methylated amorphous SiO2 (a model of SiOCH), with 2.8 Si-CH3 and 1.4 OH per nm², carrying the product of O-H* + Mo(NtBu)2(NMe2)2 → O-Mo(NtBu)2(NMe2)* + HNMe2, reaction Mo(NtBu)2(NMe2)* + H2 → MoH(NtBu)2* + HNMe2, 1.45 nm² cell, gas at 10 Pa by transition-state theory on optB88-vdW//r²SCAN+rVV10 (remark: not checked against measurements; one patch of a glass that a learned potential made; the reference surface relaxed to a lower form; the slab may have a lower form) → log10 of the net rate per site in s⁻¹, ignoring competing reactions (150 °C) -13.3, log10 of the net rate per site in s⁻¹, ignoring competing reactions (250 °C) -10.3, log10 of the net rate per site in s⁻¹, ignoring competing reactions (350 °C) -8.2, log10 of the net rate per site in s⁻¹, ignoring competing reactions (450 °C) -6.7